First-principles data

crystal  space group  functional  DOS near EF (about ±0.2 eV) [states/eV per atom]
tetragonal Ga4V2Ag  I4/mmm  AM05  0.622